Calculated properties

| compound | space group | system | theory | result |
|---|---|---|---|---|
| lithium platinum germanide (LiPt₂Ge) | Fm3̄m, #225 | - | DFT (PBEsol) | ΔHf -0.54 eV/atom |
| Ge₂Sb₂Te₅ | Cm, #8 | under uniaxial strain of +3% in the [001] direction, other dimensions fixed | DFT (PBE) | strain-induced change in total energy 4.418 meV per atom; tension-positive uniaxial stress 1.351 GPa |
| NbS₂Cl₂ | C2/m, #12 | under uniaxial strain of -3.6% in the [001] direction, other dimensions fixed | DFT (PBE) | directionally averaged hole effective mass (harmonic mean) 1.968 m_e |
| intermetallic TaW₃ | R3̄m, #166 | - | DFT (PBEsol) | density of electronic states g(E) within roughly 0.4 eV on either side of the Fermi level 1.034 states/eV per atom |